Computed values

With PBEsol, we obtain for the (100) AuFrSe surface [Cmcm] (3.6 Å thin film) a theoretical band gap E_g of 1.48 eV. With HSE06, we obtain for the (001) Sn3Nb2 surface [Cmce] (7.1 Å thin film) a theoretical band gap E_g of 0.00 eV. With HSE06, we obtain for Ga4InP4Sb [Imm2] a theoretical band gap E_g of 0.81 eV. With HSE06, we obtain for the (110) W2VGe3Si3 surface [I4mm] (4.6 Å thin film) a theoretical band gap E_g of 0.00 eV. Calculations on AlZr3Se [Cmcm] with PBEsol yield a theoretical band gap E_g of 0.00 eV. With r2SCAN+D3(BJ)-ATM, we obtain for the (010) surface of CuAl2Se3I [Cm] (3.9 Å film) a theoretical band gap E_g of 2.01 eV. Calculations on the (010) surface of NaNiO2 [P21/c] (6.0 Å film) with r2SCAN+rVV10 yield a theoretical band gap E_g of 0.81 eV. Calculations on AuAgCaGeS2Se2 [C2] with HSE06 yield a theoretical band gap E_g of 1.82 eV. Calculations on the (001) Pd10Mn surface [C2/m] (17.7 Å thin film) with PBEsol yield a theoretical band gap E_g of 0.00 eV. With HISS, we obtain for Y2Te3 [Fddd] a theoretical band gap E_g of 1.55 eV. Calculations on the (100) Cu5Ge surface [C2/m] (11.4 Å thin film) with HSE12s yield a theoretical band gap E_g of 0.00 eV. With r2SCAN, we obtain for BiSbV2O8 [Pnc2] a theoretical band gap E_g of 2.16 eV. Calculations on a (010)-oriented film of Mn2GeO4 (thickness of about 14 Å, with substitution of the outermost Mn by Zn) with PBEsol+DMFT yield a theoretical band gap E_g of 2.93 eV. Calculations on InK2CsBr4 [I4/mmm] with PBEsol yield a theoretical band gap E_g of 2.44 eV. With mTASK, we obtain for the (101) Al4Ta2Zr surface [I4/mmm] (12.6 Å thin film) a theoretical band gap E_g of 0.00 eV. With OFR2, we obtain for a (001) film of Ni4Au2Sn7 (about 8 Å thick (on the ordered crystal's own axes), with Pb for the outermost Sn) a theoretical band gap E_g of 0.00 eV.